Calculated properties

PET-OMAD-S (machine-learned potential) gives a substitutional Pb impurity at the In site (site 2 of 4) in AuInSn (Cm) (substituted fraction x = 1/12) a ΔE_sub of 0.38 eV.
r2SCAN-L gives a substitutional Au impurity at the Ir site (next to 9 Ir and 3 Ni) in Ir3Co5Ni2 (P3m1) (11.1% Au doping) a D(E) averaged from about 0.4 eV below to about 0.4 eV above EF of 1.092 states/eV per atom, a spin polarization near EF of -35.27 %, a total spin moment per cell of 32.6 μB and a maximum site-projected spin moment of 1.890 μB.